Simulation summary

We ran transition-state theory with Eckart tunneling on PBE0-D3(BJ)//ωB97X-D3(BJ) on the gas-phase ligand exchange NbF5 + SiH(CH3)3 → NbHF4 + SiF(CH3)3 (remark: not checked against measurements) and found that its log10 of the high-pressure-limit rate constant (cm³ molecule⁻¹ s⁻¹) at 100 °C is -22.1, its log10 of the high-pressure-limit rate constant (cm³ molecule⁻¹ s⁻¹) at 200 °C is -20.5, its log10 of the high-pressure-limit rate constant (cm³ molecule⁻¹ s⁻¹) at 300 °C is -19.5 and its log10 of the high-pressure-limit rate constant (cm³ molecule⁻¹ s⁻¹) at 400 °C is -18.7.
We ran transition-state theory with Eckart tunneling on ωB97M-V//ωB97X-D3(BJ) on the gas-phase abstraction Mo((CH3)3CN)2(N(CH3)2)2 + H → Mo(CH3C(CH2)(CH3)N)((CH3)3CN)(N(CH3)2)2 + H2 (remark: not checked against measurements) and found that its log10 of the high-pressure-limit rate constant (cm³ molecule⁻¹ s⁻¹) at 100 °C is -16.1, its log10 of the high-pressure-limit rate constant (cm³ molecule⁻¹ s⁻¹) at 200 °C is -14.9, its log10 of the high-pressure-limit rate constant (cm³ molecule⁻¹ s⁻¹) at 300 °C is -14.1 and its log10 of the high-pressure-limit rate constant (cm³ molecule⁻¹ s⁻¹) at 400 °C is -13.5.
We ran transition-state theory with Eckart tunneling on r2SCAN-D4//ωB97X-D3(BJ) on the gas-phase formation of NbBr4Cl and HBr from NbBr5 and HCl by protonolysis (remark: the same calculation in ωB97M-V missed its lab check on rates) and found that its log10 of the high-pressure-limit rate constant (cm³ molecule⁻¹ s⁻¹) at 100 °C is -14.8, its log10 of the high-pressure-limit rate constant (cm³ molecule⁻¹ s⁻¹) at 200 °C is -14.5, its log10 of the high-pressure-limit rate constant (cm³ molecule⁻¹ s⁻¹) at 300 °C is -14.2 and its log10 of the high-pressure-limit rate constant (cm³ molecule⁻¹ s⁻¹) at 400 °C is -14.0.
When the gas-phase protolysis Rh(C2H4)2Cp + N2H4 → Rh(NH2NH)(C2H4)2 + CpH is calculated with transition-state theory with Eckart tunneling on PW6B95-D3(BJ)//ωB97X-D3(BJ) (remark: the same calculation in ωB97M-V missed its lab check on rates), the log10 of the high-pressure-limit rate constant (cm³ molecule⁻¹ s⁻¹) at 100 °C is -35.1, the log10 of the high-pressure-limit rate constant (cm³ molecule⁻¹ s⁻¹) at 200 °C is -30.9, the log10 of the high-pressure-limit rate constant (cm³ molecule⁻¹ s⁻¹) at 300 °C is -28.1 and the log10 of the high-pressure-limit rate constant (cm³ molecule⁻¹ s⁻¹) at 400 °C is -26.1.
When the gas-phase ligand exchange SiH3N(CH3)2 + AlI3 → SiH2IN(CH3)2 + AlHI2 is calculated with transition-state theory with Eckart tunneling on PW6B95-D3(BJ)//ωB97X-D3(BJ) (remark: not checked against measurements; the pair may be trapped as a complex), the log10 of the high-pressure-limit rate constant (cm³ molecule⁻¹ s⁻¹) at 100 °C is -18.3, the log10 of the high-pressure-limit rate constant (cm³ molecule⁻¹ s⁻¹) at 200 °C is -17.7, the log10 of the high-pressure-limit rate constant (cm³ molecule⁻¹ s⁻¹) at 300 °C is -17.4 and the log10 of the high-pressure-limit rate constant (cm³ molecule⁻¹ s⁻¹) at 400 °C is -17.1.
We ran transition-state theory with Eckart tunneling on ωB97M-V//ωB97X-D3(BJ) on the gas-phase reaction Al(CH3CH(CH3)O)(CH3)2 + Si(OH)(NH2)3 → Al(CH3CH(CH3)O)(OSi(NH2)3)(CH3) + CH4 (second reactant: a molecular model of a silanol on nitride; surface modeled: silicon nitride) (remark: not checked against measurements; overstated, as the saddle lies below the reactants) and found that its log10 of the high-pressure-limit rate constant (cm³ molecule⁻¹ s⁻¹) at 100 °C is -13.3, its log10 of the high-pressure-limit rate constant (cm³ molecule⁻¹ s⁻¹) at 200 °C is -14.2, its log10 of the high-pressure-limit rate constant (cm³ molecule⁻¹ s⁻¹) at 300 °C is -14.7 and its log10 of the high-pressure-limit rate constant (cm³ molecule⁻¹ s⁻¹) at 400 °C is -15.0.
When the gas-phase oxidative addition RhCl3 + SiH4 → RhH(SiH3)Cl3 is calculated with transition-state theory with Eckart tunneling on PBE0-D3(BJ)//ωB97X-D3(BJ) (remark: the same calculation in ωB97M-V missed its lab check on rates; a ground state's spin is unsure; overstated, as the saddle lies below the reactants; may be far slower at low pressure), the log10 of the high-pressure-limit rate constant (cm³ molecule⁻¹ s⁻¹) at 100 °C is -9.4, the log10 of the high-pressure-limit rate constant (cm³ molecule⁻¹ s⁻¹) at 200 °C is -9.3, the log10 of the high-pressure-limit rate constant (cm³ molecule⁻¹ s⁻¹) at 300 °C is -9.5 and the log10 of the high-pressure-limit rate constant (cm³ molecule⁻¹ s⁻¹) at 400 °C is -9.7.
We ran transition-state theory with Eckart tunneling on PW6B95-D3(BJ)//ωB97X-D3(BJ) on the gas-phase reaction Mo(MeCp)(CO)(NO) + Si(OH)2(OSiH3)2 → MoH(OSi(OH)(OSiH3)2)(MeCp)(CO)(NO) (second reactant: a molecular model of a geminal silanol; surface modeled: silica) (remark: not checked against measurements; overstated, as the saddle lies below the reactants) and found that its log10 of the high-pressure-limit rate constant (cm³ molecule⁻¹ s⁻¹) at 100 °C is -13.3, its log10 of the high-pressure-limit rate constant (cm³ molecule⁻¹ s⁻¹) at 200 °C is -14.2, its log10 of the high-pressure-limit rate constant (cm³ molecule⁻¹ s⁻¹) at 300 °C is -14.8 and its log10 of the high-pressure-limit rate constant (cm³ molecule⁻¹ s⁻¹) at 400 °C is -15.1.
We ran transition-state theory with Eckart tunneling on CCSD(T)//ωB97X-D3(BJ) on the gas-phase formation of Mo(NH2NH)Cl3 and HCl from MoCl4 and N2H4 by protonolysis (remark: the same calculation in ωB97M-V missed its lab check on rates; overstated, as the saddle lies below the reactants; its basis overbinds saddles with such heavy atoms, so the barrier is probably too low) and found that its log10 of the high-pressure-limit rate constant (cm³ molecule⁻¹ s⁻¹) at 100 °C is -10.6, its log10 of the high-pressure-limit rate constant (cm³ molecule⁻¹ s⁻¹) at 200 °C is -11.3, its log10 of the high-pressure-limit rate constant (cm³ molecule⁻¹ s⁻¹) at 300 °C is -11.7 and its log10 of the high-pressure-limit rate constant (cm³ molecule⁻¹ s⁻¹) at 400 °C is -11.9.
When the gas-phase reaction CH3C(O)OH + SiCl(OSiH3)3 → HCl + Si(OSiH3)3(OC(O)(CH3)) (second reactant: a molecular model of a chloride; surface modeled: silica) is calculated with transition-state theory with Eckart tunneling on PW6B95-D3(BJ)//ωB97X-D3(BJ) (remark: not checked against measurements), the log10 of the high-pressure-limit rate constant (cm³ molecule⁻¹ s⁻¹) at 100 °C is -26.4, the log10 of the high-pressure-limit rate constant (cm³ molecule⁻¹ s⁻¹) at 200 °C is -24.3, the log10 of the high-pressure-limit rate constant (cm³ molecule⁻¹ s⁻¹) at 300 °C is -22.9 and the log10 of the high-pressure-limit rate constant (cm³ molecule⁻¹ s⁻¹) at 400 °C is -21.9.
When the gas-phase oxidative addition Ir(MeCp) + H2O → IrH(MeCp)(OH) is calculated with transition-state theory with Eckart tunneling on ωB97M-V//ωB97X-D3(BJ) (remark: this method missed its lab check on rates; needs a change of spin, so may be far slower; overstated, as the saddle lies below the reactants; may be far slower at low pressure; strong spin-orbit coupling is left out), the log10 of the high-pressure-limit rate constant (cm³ molecule⁻¹ s⁻¹) for the singlet pathway at 100 °C is -9.3, the log10 of the high-pressure-limit rate constant (cm³ molecule⁻¹ s⁻¹) for the singlet pathway at 200 °C is -9.4, the log10 of the high-pressure-limit rate constant (cm³ molecule⁻¹ s⁻¹) for the singlet pathway at 300 °C is -9.9 and the log10 of the high-pressure-limit rate constant (cm³ molecule⁻¹ s⁻¹) for the singlet pathway at 400 °C is -10.4.
When WOCl4 + SiH2Cl2 → WO(SiHCl2)Cl3 + HCl (silylation, gas phase) is calculated with transition-state theory with Eckart tunneling on ωB97M-V//ωB97X-D3(BJ) (ωB97X-V for some structures) (remark: not checked against measurements), the log10 of the high-pressure-limit rate constant (cm³ molecule⁻¹ s⁻¹) at 100 °C is -35.0, the log10 of the high-pressure-limit rate constant (cm³ molecule⁻¹ s⁻¹) at 200 °C is -30.6, the log10 of the high-pressure-limit rate constant (cm³ molecule⁻¹ s⁻¹) at 300 °C is -27.8 and the log10 of the high-pressure-limit rate constant (cm³ molecule⁻¹ s⁻¹) at 400 °C is -25.7.
We ran transition-state theory with Eckart tunneling on PBE0-D3(BJ)//ωB97X-D3(BJ) on Ti(CH3)Cl3 + SiH4 → Ti(SiH3)(CH3)Cl2 + HCl (silylation, gas phase) (remark: not checked against measurements) and found that its log10 of the high-pressure-limit rate constant (cm³ molecule⁻¹ s⁻¹) at 100 °C is -37.5, its log10 of the high-pressure-limit rate constant (cm³ molecule⁻¹ s⁻¹) at 200 °C is -32.2, its log10 of the high-pressure-limit rate constant (cm³ molecule⁻¹ s⁻¹) at 300 °C is -28.8 and its log10 of the high-pressure-limit rate constant (cm³ molecule⁻¹ s⁻¹) at 400 °C is -26.4.
When the gas-phase oxidative addition Mo(CO)5 + CH3CH2I → Mo(C2H5)I(CO)5 is calculated with transition-state theory with Eckart tunneling on ωB97M-V//ωB97X-D3(BJ) (remark: this method missed its lab check on rates; may be far slower at low pressure; backside and radical paths weren't searched), the log10 of the high-pressure-limit rate constant (cm³ molecule⁻¹ s⁻¹) at 100 °C is -24.8, the log10 of the high-pressure-limit rate constant (cm³ molecule⁻¹ s⁻¹) at 200 °C is -22.7, the log10 of the high-pressure-limit rate constant (cm³ molecule⁻¹ s⁻¹) at 300 °C is -21.3 and the log10 of the high-pressure-limit rate constant (cm³ molecule⁻¹ s⁻¹) at 400 °C is -20.3.
We ran transition-state theory with Eckart tunneling on r2SCAN-D4//ωB97X-D3(BJ) on the gas-phase ligand exchange Ir(acac)(CO)2 + Al(C2H5)3 → Ir(C2H5)(CO)2 + Al(C2H5)2(acac) (acac: acetylacetonate) (remark: not checked against measurements; overstated, as the saddle lies below the reactants) and found that its log10 of the high-pressure-limit rate constant (cm³ molecule⁻¹ s⁻¹) at 100 °C is -15.7, its log10 of the high-pressure-limit rate constant (cm³ molecule⁻¹ s⁻¹) at 200 °C is -15.9, its log10 of the high-pressure-limit rate constant (cm³ molecule⁻¹ s⁻¹) at 300 °C is -16.0 and its log10 of the high-pressure-limit rate constant (cm³ molecule⁻¹ s⁻¹) at 400 °C is -16.0.
We ran transition-state theory with Eckart tunneling on r2SCAN-D4//ωB97X-D3(BJ) on the gas-phase oxidative addition Rh(C2H4)2(acac) + HCl → RhH(C2H4)2(acac)Cl (acac: acetylacetonate) (remark: the same calculation in ωB97M-V missed its lab check on rates; may be far slower at low pressure) and found that its log10 of the high-pressure-limit rate constant (cm³ molecule⁻¹ s⁻¹) at 100 °C is -17.8, its log10 of the high-pressure-limit rate constant (cm³ molecule⁻¹ s⁻¹) at 200 °C is -16.8, its log10 of the high-pressure-limit rate constant (cm³ molecule⁻¹ s⁻¹) at 300 °C is -16.1 and its log10 of the high-pressure-limit rate constant (cm³ molecule⁻¹ s⁻¹) at 400 °C is -15.6.